Calculated properties

Calculations on In2O7Ti2 (#12) with LDA yield a calculated band-gap energy of 3.14 eV.
Calculations on scheelite-type LuO4V (#88) ((110) biaxial strain, ε = -2.4%) with GGA-PBEsol yield a strain energy per atom of 8.623 meV per atom and a ⟨σ∥⟩ (tension positive) of -4.912 GPa.
Calculations on Ag2Cu6Ge (#44) with r²SCAN yield a D_calc of 9.289 g/cm3, an average nearest-neighbor distance ⟨dNN⟩ of 2.541 Å, a lattice parameter a of 3.732 Å, a b of 7.981 Å, a cell parameter along the c axis of 8.038 Å and an average distance from Cu to its 12 nearest neighbors of 2.641 Å.
With rMS-RPBEl, we obtain for AuPSr2 (#166) an energy per atom referenced to the Fm-3m structure of -13.62 meV per atom.
Calculations on BaGaIrSr (#160) with GGA-PBEsol yield a ΔEf of -0.40 eV atom⁻¹.
With HSE, we obtain for ZrTi3Ge2 (I4mm) a density of electronic states g(E) within roughly 0.2 eV on either side of the Fermi level of 0.747 states/eV per atom.
Calculations on AgAuSe2Sr2Te4Y2 (#38) with GGA-PBEsol yield a reciprocal of the direction-averaged inverse hole effective mass of 0.251 mₑ, a Hill shear modulus of 25.62 GPa, a modulus of elasticity (Hill average) of 65.27 GPa, a highest phonon frequency at q = 0 for the cell used in the calculation of 171.9 cm^-1, a ΔH_mix relative to SrYAuSeTe2 (Cmcm) and SrYAgSeTe2 (Cmcm) of -0.445 meV per atom and a polycrystalline Poisson's ratio ν (Hill average) of 0.274.
Calculations on Ag2Au3 (#12) (+2.4% (001) biaxial strain, out-of-plane dimension fixed) with GGA-PBEsol yield a lowest zone-centre optic mode frequency (negative when imaginary) of 59.14 cm^-1.
Calculations on As2In4NP (#8) (+2% [001] uniaxial strain) with HSE yield a strain energy per atom of 2.078 meV per atom and a σ (uniaxial, tension positive) of 1.575 GPa.
Calculations on NiTeSe (P3m1) with r²SCAN yield a 300 K lattice-scattering resistivity in the basal plane of 23.00 uOhm cm, a phonon resistivity ρph parallel to c at room temperature of 26.01 uOhm cm, an EPC constant λ of 0.380 and a 300 K electron mean free path of 7.616 nm.
With GGA-PBEsol, we obtain for AlZn3 (#139) (remark: without LO-TO splitting) a highest phonon wavenumber at q = 0 (without LO–TO splitting) of 242 cm^-1.
Calculations on AlGaLa (#187) with LDA yield a density of electronic states g(E) within roughly 0.2 eV on either side of the Fermi level of 0.608 states/eV per atom, a Fermi-surface average of vF of 4.347 10⁵ m/s, a Hill shear modulus of 55.60 GPa, a modulus of elasticity (Hill average) of 133.2 GPa, a second-order elastic constant C11 of 164.7 GPa and a second-order elastic constant C12 of 41.59 GPa.